Calculated properties

1. rutile TiO2 with 4 interstitial H and 1 Ti vacancy in 16 formula units, lowest arrangement found, stress-free, space group C2/m, the ideal rutile cell's axes a ≤ b: PBEsol on r2SCAN+rVV10 geometries (remark: not checked against measurements) average BEC of Ti along a 5.93 e, bb component of the Born effective charge tensor averaged over Ti sites 5.93 e, average c-axis Born charge of titanium 7.30 e, average BEC of O along a -2.88 e, bb component of the Born effective charge tensor averaged over O sites -2.88 e, average c-axis Born charge of oxygen -3.52 e
2. wurtzite-structure GaN containing 8.33 at.% zinc and 8.33 at.% titanium relative to total cations, (0001)-oriented film at +2% biaxial strain, single Ga40Zn4Ti4N48 special quasirandom structure, monodomain: r²SCAN (remark: not checked against measurements) piezoelectric tensor component e33 1.16 C/m², piezoelectric tensor component e31 -0.17 C/m², piezoelectric tensor component e15 -0.12 C/m², e31,f -0.52 C/m²
3. β-phase Si3N4(0001) with mixed surface termination, 6.0 NH2 plus 6.0 NH per nm², etch step (*N)2SiF2 + FNO(g) → (*N)SiF3 + *N(NO) (FNO breaking the Si-N back bond; once the site has reacted with 1 HF; the site also has a dative bond to *NH2), surface area of 1.50 nm² per cell: RPBE//r2SCAN+rVV10 (remark: r2SCAN+rVV10 missed its lab check on barriers; a lower path may exist) energy barrier from the adsorbed state 1.31 eV, saddle-point energy relative to the separated reactants 1.28 eV, energy barrier for the back reaction 0.55 eV, highest overall barrier between any state and a later state on the energy profile 1.31 eV
4. 3C-SiC in F-43m, K on Si's site: DD-RSH-CAM d_min(K–C), q = +1 2.33 Å, K displacement from the ideal lattice site, charge state +1 0.04 Å, d_min(K–C), q = 0 2.32 Å, K displacement from the ideal lattice site, charge state 0 0.02 Å, d_min(K–C), q = -1 2.28 Å, K displacement from the ideal lattice site, charge state -1 0.24 Å